non-crystalline Ga-Zn oxide of metal composition Ga:Zn = 1:1, 10 non-hydroxyl O atoms (those within 4 Å of the defect) at interstitial H (charge -1; as a hydroxyl; nearest metals Zn at 2.3 Å, Zn at 2.4 Å, Ga at 2.6 Å, Zn at 2.9 Å and Ga at 2.9 Å)
functional: r2SCAN
remark: not checked against measurements; a learned potential made the glass; metals trap two of the electrons; includes a lasting rearrangement of the glass; without the cell's charged background, about 0.2 eV higher per unit of positive charge
average initial-state O 1s core-level binding energy shift relative to the same atoms in the defect-free structure: 0.01 eV

non-crystalline In-Ga oxide of metal composition In:Ga = 1:1, 108 O atoms, pristine, quenched model 6
functional: r2SCAN
remark: not checked against measurements; a learned potential made the glass
initial-state O 1s core-electron binding energy (CEBE) relative to the mean of all O atoms, averaged across the 4 with bonds to 3 Ga: -0.17 eV
initial-state ΔBE(O 1s), avg. of the 27 atoms bonded to 2 In + 1 Ga vs. avg. of all O: -0.11 eV
initial-state ΔBE(O 1s), avg. of the 16 atoms bonded to 2 In + 2 Ga vs. avg. of all O: 0.28 eV
initial-state O 1s core-electron binding energy (CEBE) relative to the mean of all O atoms, averaged across the 8 with bonds to 3 In: -0.25 eV
initial-state ΔBE(O 1s), avg. of the 12 atoms bonded to 3 In + 1 Ga vs. avg. of all O: 0.23 eV
initial-state ΔBE(O 1s), avg. of the 35 atoms bonded to 1 In + 2 Ga vs. avg. of all O: -0.04 eV

amorphous In-Ga-Zn oxide (In:Ga:Zn = 1:4:1), 13 O atoms (those within 4 Å of the defect) at interstitial H (charge -1; as H on metal; nearest metals In at 1.9 Å, Ga at 1.9 Å, Zn at 2.6 Å, Ga at 2.8 Å and Zn at 3.1 Å)
functional: r2SCAN
remark: not checked against measurements; a learned potential made the glass; usually not the lowest form at this charge; includes a lasting rearrangement of the glass; without the cell's charged background, about 0.2 eV higher per unit of positive charge
average initial-state O 1s core-level binding energy shift relative to the same atoms in the defect-free structure: -0.09 eV